Calculated properties

## Sn3AsTe2 (P-3m1, no. 164)
PBEsol results
bulk modulus: 55 GPa

## ScTi13N16 (P4/mmm)
r²SCAN results
bulk modulus: 265 GPa

## Ti3Ge (Pm-3m, no. 221)
r2SCAN+rVV10 results
bulk modulus: 135 GPa

## YZrPd6 (Fm-3m, no. 225)
r²SCAN results
bulk modulus: 163 GPa

## Be4TeSe3 (P-43m, no. 215)
r2SCAN+rVV10 results
bulk modulus: 75 GPa

## NaFePO4 (Pnma, no. 62)
r2SCAN+U results
bulk modulus: 95 GPa

## YRhN2 (R-3m, no. 166)
r²SCAN results
bulk modulus: 236 GPa

## Ca2LuS3 (P-3m1)
r²SCAN results
bulk modulus: 75 GPa

## Zn2Ni3O8 (R-3m, no. 166)
r2SCAN+U results
bulk modulus: 156 GPa

## MgMnB24C4 (Imm2, no. 44)
r²SCAN results
bulk modulus: 236 GPa

## Ni4Be4P (R3m)
r²SCAN results
bulk modulus: 180 GPa

## HfTiMoC3 (R-3m, no. 166)
PBEsol results
bulk modulus: 291 GPa

## Y2Mg3Ru (P4/mmm, no. 123)
r²SCAN results
bulk modulus: 52 GPa

## InAlN2 (I-42d, no. 122)
r²SCAN results
bulk modulus: 173 GPa

## V3W (Pm-3n, no. 223)
r²SCAN results
bulk modulus: 219 GPa

## Nb2V4O9 (Pbcn, no. 60)
r2SCAN+U results
bulk modulus: 165 GPa

## K2MgSb (P4/nmm, no. 129)
PBEsol results
bulk modulus: 11 GPa

## AgCuZn2Au2Si2Te8 (P2, no. 3)
r²SCAN results
bulk modulus: 54 GPa

## HgNb2O6 (Pbcn, no. 60)
r²SCAN results
bulk modulus: 129 GPa

## BaPdO3 (P63/mmc)
r2SCAN+rVV10 results
bulk modulus: 122 GPa

## Sc2VMoC4 (P6_3/mmc, no. 194)
PBEsol results
bulk modulus: 235 GPa

## Cs2BaPbV2O8 (P21)
r²SCAN results
bulk modulus: 20 GPa

## Co3Mn10N13 (C2/m, no. 12)
r²SCAN results
bulk modulus: 240 GPa

## LiBiS2 (I41/amd)
r²SCAN results
bulk modulus: 53 GPa